Calculated properties

Compound  Space group  System  Theory  Substitution energy E_sub [eV]
Y₂AuCuSi₂  #187  point defect Zn_Cu, substituted fraction x = 1/4  DFT-HSE06  0.23